Computed values

F6LuRb3 [C2/m, monoclinic] by HSE -> computed band gap 7.95 eV